DFT results

r²SCAN run on GaNi6Si2 [P-62m, #189] finished: ρ_calc = 8.06 g/cm3, ΔE vs. competing phases = 47 meV per atom, cohesive energy (E_coh) = 4.88 eV/atom, DOS at the Fermi level = 0.51 per eV per atom
r²SCAN run on Ra2AgO3 [P42/mmc] finished: ρ_calc = 8.46 g/cm3, ΔE vs. competing phases = 40 meV per atom, cohesive energy (E_coh) = 4.25 eV/atom, DOS at the Fermi level = 0.07 per eV per atom